DFT results

Q: What does HSE give for AgTi2B2 (Cmmm)?
A: The average volume per atom is 11.8 A^3/atom.